Formula  Case  Functional  Remark  ¹⁷O quadrupole coupling constant (C_Q) [MHz]
am-InGaZnO4  O atom (bonded to 2 In and 2 Zn; 3.02 Å from the defect) at an O vacancy holding two H (charge +2; as one H on metal and a hydroxyl; the missing O was bonded to 1 In, 1 Ga and 1 Zn; nearest metals Zn at 1.9 Å, Ga at 2.0 Å, In at 2.5 Å, Ga at 2.7 Å and Ga at 3.1 Å)  LAK on r2SCAN geometries  such values missed their lab check; a learned potential made the glass; the sign means little, as η is near 1  -1.88